DFT results

Formula; Symmetry; System; Functional; Remark; Calculated band gap [eV]
CsRbLi4Br6; No. 12; -; rVV10; -; 3.83
Ti2PtSe2Te4; No. 156; -4.5% uniaxial strain along [11-20]; LAK; -; 0.00
GeBi2Ga2Te7; P3m1; -; rev-vdW-DF2; -; 0.00
NaNb2O5; No. 65; -; DFT-PBEsol; doubtful: a missing or small moment may come from starting with too little spin, or none; 0.00
WMoN2; P63/mmc; -0.75% uniaxial strain along [0001]; WC; -; 0.00
SbB7N8; No. 187; on the lattice of AlB7N8; r²SCAN+D3(BJ); -; 0.00
SrAl2HfO6; R32; -; HSE06@PBE; -; 5.63
lead zirconium oxide; No. 87; -; PBEsol+U; -; 2.31